Simulation summary

BaLa3Mn4O12 (space group Pmm2) by r2SCAN+U => states at the Fermi level 0.086 per eV per atom
Mg2Au6Zn (space group P42/mnm) by r²SCAN => states at the Fermi level 0.24 per eV per atom
MgZn2Ga3 (space group R-3m) by r²SCAN => states at the Fermi level 0.31 per eV per atom
Pd5CuZn4 (space group P4/mmm) by r²SCAN => states at the Fermi level 0.27 per eV per atom